{"compound": "CuHg₃Al₈", "space_group": "Pm3̄m", "method": "r2SCAN", "density [g/cm³]": 6.485, "mean distance to the nearest neighbour [Å]": 2.553, "lattice constant a [Å]": 6.088, "mean distance from Hg to its 8 nearest neighbours [Å]": 2.681, "mean distance from Cu to its 8 nearest neighbours [Å]": 2.510}
{"compound": "Ti4C3N", "space_group": "P4/mmm", "method": "r2SCAN", "density of states within about 0.2 eV of the Fermi level [states/eV per atom]": 0.226}
{"compound": "Ga2SnTe", "space_group": "I-42d", "method": "HSEsol+SOC", "volume [Å³/atom]": 29}
{"compound": "Ba₄AsBr₄Cl", "space_group": "Immm", "method": "PET-OMat-S (machine-learned potential)", "energy of formation [eV/atom]": -2.1}
{"compound": "SnSi₂", "space_group": "I4₁/amd", "system": "(001) biaxial strain, ε = -2.25%", "method": "GFN1-xTB (tight binding)", "energy relative to the unstrained cell [meV/atom]": 7.988, "mean in-plane stress, positive in tension [GPa]": -2.270}
{"compound": "niobium hemicarbide", "space_group": "P3̄1m", "system": "in the W₂C lattice", "method": "r2SCAN", "density of states within about 0.2 eV of the Fermi level [states/eV per atom]": 0.413}
{"compound": "ordered Sn₀.₁₂₅Ge₀.₁₂₅Si₀.₇₅", "space_group": "P3m1", "method": "LDA", "remark": "without LO-TO splitting", "top optical phonon [cm-1]": 489}
{"compound": "RbMg₄Bi₃", "space_group": "P4/mmm", "method": "PBEsol+D3", "computed smallest direct gap [eV]": 0.565}